{"formula": "SnCu2Tl2S4", "sg": "Ibam", "xc": "r2SCAN+rVV10", "ρ_calc [g/cm^3]": 6.44, "decomposition energy ΔE_d (compound minus competing phases) [meV per atom]": 31, "cohesive energy E_c [eV atom⁻¹]": 3.59}